Computed values

We ran LMBJ on TiSi3C4 in P3m1 and found that its orientationally averaged effective hole mass (harmonic average) is 0.732 m0. We ran MACE-MPA-0 (machine-learned potential) on NiFeLaSi₂ in I4̄m2, #119 and found that its formation energy is -0.69 eV per atom. When CaWF6 in P312 (on the lattice of SrWF6) is calculated with r2SCAN meta-GGA (remark: without LO-TO splitting), the highest Γ-point phonon frequency is 605 cm^-1. When BaSiO3 in R-3m (-4.5% uniaxial strain along [1-100], other dimensions held) is calculated with M05-2X, the calculated direct gap E_g,dir is 9.860 eV. When rock-salt magnesium selenide in Fm3̄m, #225 ([111] axis strained uniaxially by -1.5%) is calculated with r2SCAN meta-GGA, the atomic volume is 20.2 Å^3/atom. We ran DFT (PBEsol) on Zn₂CaSeO₆ in R3̄, #148 (using the CaZn₂TeO₆ cell parameters) and found that its calculated direct gap E_g,dir is 1.811 eV. When NiMn₃Lu₂Ge₄ in C222, #21 is calculated with r2SCAN meta-GGA, the magnetic moment is 1.09 μ_B/atom. We ran rVV10 on NiPtSe₄ in C2/m, #12 (using the PtNiS₄ cell parameters) (remark: without LO-TO splitting) and found that its highest Γ-point phonon frequency is 276 cm^-1. We ran PET-OMAD-S (machine-learned potential) on Mg₄SSe₂Te in C2/m, #12 and found that its bulk elastic modulus is 58 GPa. When TaTiSi₃C₅ in P3m1, #156 is calculated with r2SCAN meta-GGA, the ρ is 5.300 g/cm3, the mean nearest-neighbour distance is 1.928 Å, the a-axis lattice constant is 3.183 Å, the unit-cell parameter c is 13.33 Å and the average of the 4 shortest interatomic distances from the Ta site is 2.056 Å. We ran HSE06 hybrid DFT on HgMgGe₂As₄ in I4̄, #82 and found that its ρ is 5.564 g/cm3, its mean nearest-neighbour distance is 2.490 Å, its a-axis lattice constant is 5.960 Å, its unit-cell parameter c is 11.25 Å and its average nearest-neighbor distance around Ge (CN = 4) is 2.444 Å. When BiInCsH in P3m1, #156 is calculated with PET-MAD-S 1.6 (machine-learned potential), the frequency of the lowest Γ-point optical mode (negative values denote imaginary frequencies) is 53.76 cm^-1. When Ba2ScRuO6 in R-3m (on the lattice of Ba2LaRuO6) is calculated with HSE06 hybrid DFT, the magnetic moment is 0.30 μ_B/atom. We ran HSE06 hybrid DFT on KHg2-type Al₂Sr and found that its calculated band gap is 0.00 eV. When Al₄AsSb₃ in R3m, #160 is calculated with DFT (PBEsol), the atomic volume is 27.5 Å^3/atom. We ran HSE06 hybrid DFT on LaPd2Al3 in P6/mmm and found that its formation energy is -0.99 eV per atom.